r2SCAN with HSE06 band edges gives Be on Al's site in Mg2Al4Si5O18 in Cccm (site 8k at 0.25 0.25 0.25) (remark: further charges may be stable) an acceptor ionization energy (0/-) of 2.25 eV and an E_CBM - E(0/-) of 4.47 eV.
r2SCAN+rVV10 with HSE06 band edges predicts that substitutional Zr on the Zn site (Zr_Zn) in ZnTe (remark: further charges may be stable) has an E(2+/+) - E_VBM of 0.68 eV, an E_CBM - E(2+/+) of 1.64 eV, an E(+/0) - E_VBM of 1.32 eV and a donor ionization energy (+/0) of 1.00 eV.